1. iridium monoboride (IrB) (space group Cmcm): DFT (r2SCAN) optical dielectric constant (real part, 633 nm) 18, absorptive part ε2 of the complex permittivity for 633 nm light 17
2. YGa2 (space group P6/mmm): DFT (r2SCAN) optical dielectric constant (real part, 633 nm) 6.7, absorptive part ε2 of the complex permittivity for 633 nm light 14